Simulation summary

[r2SCAN meta-GGA] tetragonal barium metatitanate, Er_Ti (remark: the perfect host is probably unstable at 0 K): unpaired electron count excluding 4f shells at charge +1 = 0.0, unpaired electron count excluding 4f shells at charge 0 = 1, unpaired electron count excluding 4f shells at charge -1 = 0.0
[r2SCAN meta-GGA] cubic boron nitride (F-43m), Gd_B (remark: the spin is unsure): unpaired electron count excluding 4f shells at charge +1 = 1, unpaired electron count excluding 4f shells at charge 0 = 0.0